Computed values

Formula	Symmetry	Case	Method	Remark	Result
In-Ga-Zn oxide (amorphous, 3:1:1 metal atomic ratio)	-	O atom (neighbours Ga at 2.04 Å (which has 5 O), In at 2.14 Å (5 O), Zn at 2.18 Å (4 O), In at 2.29 Å (6 O); 2.96 Å from the defect) at an O vacancy (charge +2; the missing O was bonded to 4 In; nearest metals In at 2.2 Å, In at 2.6 Å, In at 2.7 Å, In at 3.1 Å and In at 3.6 Å), broadened by 1 eV, energy scale aligned to the experimental peak of ZnO	r2SCAN with a full core hole	such values missed their lab check; a learned potential made the glass	photon energy at which the O K-edge absorption cross section first reaches 0.25 Mb 531.57 eV; intensity-weighted mean energy of the O K-edge absorption (528–548 eV) 538.02 eV; O K-edge XAS peak position (1st of 3 peaks) 533.8 eV; O K-edge NEXAFS peak energy (2nd peak out of 3) 537.0 eV; photon energy at the 3rd of 3 O K-edge absorption maxima 543.6 eV
polar orthorhombic (Pca21) HfO2 with La on 6.25% of the cation sites and Ta on 6.25% of the cation sites	-	(001) thin film, in-plane biaxial strain +2%, one Hf28La2Ta2O64 quasirandom supercell, homogeneous ferroelectric switching along the Pbcm path in which O²⁻ penetrates the cation planes	r2SCAN+rVV10	this method missed its lab check; real films switch at far lower fields	ideal coercive field from the steepest point of the switching energy profile, forward 16.6 MV/cm; backward-switching intrinsic E_c, from the steepest gradient of the energy–polarization path 16.5 MV/cm
Pt/Au(111) (single adatom, B step, triangular microfacet)	-	-	transition-state theory on PBEsol with r2SCAN+rVV10's prefactor	the same calculation in r2SCAN+rVV10 missed its lab check on barriers; the adatom is metastable, as it's lower once it enters or rearranges the surface	k_edge per path for hopping along the step foot (T = 25 °C) 13 s⁻¹; k_edge per path for hopping along the step foot (T = 100 °C) 2300 s⁻¹; k_edge per path for hopping along the step foot (T = 250 °C) 840000 s⁻¹; k_edge per path for hopping along the step foot (T = 400 °C) 2.2e+07 s⁻¹
bixbyite In2O3	Ia-3, #206	complex formed by an Al atom occupying an In lattice site and a N atom occupying an O lattice site (AlIn–NO), charge +2, spin 1/2, on the In site with 6 O at a mean 2.19 Å, about C1 symmetry, nucleus: O with 1 Al at 1.96 Å and 3 In at 2.17 to 2.22 Å, 2.82 Å from the atom with the most spin	DD-PBE0 on HSE06 geometries	-	isotropic ¹⁷O HFCC -9.51 MHz; ¹⁷O dipolar hyperfine coupling T (A∥ = a_iso + 2T) -3.72 MHz; ¹⁷O quadrupolar coupling constant C_Q -1.26 MHz; spin density integrated over the atom's Voronoi cell 0.022 electrons
antiparallel CdI2-type PbCl2 bilayer, AbC AcB → AbC BaC interlayer sliding	-	stacking notation starts at the bottom, capitals mark anions	r2SCAN+rVV10	not checked against measurements	second-order 2D elastic constant C11 of a single sheet 17.5 N/m; second-order 2D elastic constant C12 of a single sheet 4.6 N/m
GaN	P63mc	Co on Ga's site at the threading mixed (a+c) dislocation, Burgers vector 1/3⟨11-23⟩, line along [0001], glide plane (1-100), lowest core structure found, one defect per 10.4 Å of line	r2SCAN	this method missed its lab check in Si; an electronic state is unsure; may not be converged with the cell's size	defect–dislocation interaction energy at E_F = E_g/2 above the VBM, attraction counted as positive, charge 0 at the core and -1 in bulk 1.48 eV; dislocation binding energy of the defect with charge +1, positive if attractive 1.82 eV; dislocation binding energy of the defect with charge 0, positive if attractive 1.40 eV; dislocation binding energy of the defect with charge -1, positive if attractive 1.03 eV
O3 adsorbed on PF3-precovered Ru(0001) with 2.9 PF3 per nm²	-	surface cell area 1.02 nm²	rev-vdW-DF2	an adsorbed state may be short-lived; only a state on top of the layer, and a chemisorbed one may have been missed; it may split as it lands	O–O bond length in the adsorbate 1.28 Å
A-La2O3	-	Co atom occupying a La lattice site (CoLa), charge -2, spin 1, about C1 symmetry, nucleus: La with 7 O at 2.36 to 2.80 Å, 4.02 Å from the atom with the most spin, mean of 2 alike	r2SCAN on HSE06 geometries	-	spin density integrated over the atom's Voronoi cell 0.002 electrons
H/Nb(110) with 26.1 H atoms nm⁻² adsorbed on the originally clean surface	-	0.92 nm² surface cell	r2SCAN+rVV10	this method missed its lab check on level shifts	work function 4.40 eV; work function change upon surface modification -0.29 eV
sandwich of non-crystalline Al2O3 between tungsten (110) slabs enriched in oxygen by 6.2 atoms per nm²	-	W atom (bonded to 2 O at 2.10 to 2.17 Å and 7 W at 2.64 to 3.19 Å; bonded to the added O; in the electrode's outer plane) at interstitial O (1.4 Å outside the electrode's outer plane) in a stack	PBEsol ΔSCF on r2SCAN geometries	atoms' shifts narrowly missed their lab check; one small model of the interface; the stack has a lower, rebuilt form	defect-induced shift in the W 4f binding energy of the same atom 0.32 eV; contribution of initial-state effects to the tungsten 4f XPS shift compared with the same atom without the defect 0.34 eV; W 4f chemical shift due to final-state effects, relative to the same atom in the defect-free system -0.02 eV
the reaction MoOF4* + Si* → MoOF3* + SiF* on Mo(110) precovered with 10.7 Si per nm²	-	1.12 nm² cell	harmonic transition-state theory on optB88-vdW//rev-vdW-DF2	the same calculation in rev-vdW-DF2 missed its lab check on clean surfaces' barriers; an adsorbed state may be short-lived; a lower path, on which other bonds change too, may exist; the barrier may be too low, as DFT didn't follow the whole path; DFT didn't follow the whole path; may be too fast, as any rise to the separated fragments isn't counted	200 °C forward rate constant per site at unit coverages, log10(k/s⁻¹) 6.5; 300 °C forward rate constant per site at unit coverages, log10(k/s⁻¹) 7.5; 400 °C forward rate constant per site at unit coverages, log10(k/s⁻¹) 8.2
Zr(N(CH3)2)4 + BH3 → ZrH(N(CH3)2)3 + BH2N(CH3)2 (gas phase)	-	-	ωB97X-D3(BJ)	-	S(TS) − ΣS(isolated starting reactants) at 298 K and 1 bar for step 2 of 2 on the singlet path -165.4 J/(mol K); vibrational zero-point term in H(TS) − H(separated reactants) for elementary step 2 of 2 along the singlet route 14.6 kJ/mol